{"formula": "orthorhombic perovskite BaTiO3", "case": "[001]–[010] shear strain: +3.6%", "xc": "DFT-PBEsol", "energy relative to the unstrained cell [meV/atom]": 1.337, "shear stress [GPa]": 1.034}
{"formula": "Pt4PdCo7", "sg": "P-1", "xc": "PBEsol+DMFT", "largest lasting moment of a d shell in the paramagnet [μB]": 1.205, "largest instantaneous moment of a d shell [μB]": 1.767, "mass enhancement of the quasiparticles": 2.819}